Computed values

Formula & Case & Theory & Length of the new Ge-Si bond in the product [Å] & Length of the new H-Si bond in the product [Å] \\
\hline
otherwise hydrogen-covered, 2×1-reconstructed (001) surface of silicon & reaction GeH3SiH3(g) → GeH2SiH3* + H* (dissociative adsorption) at the two atoms of one dimer (bare Si and bare Si), cell area 2.36 nm² & r2SCAN+rVV10 & 2.39 & 1.49 \\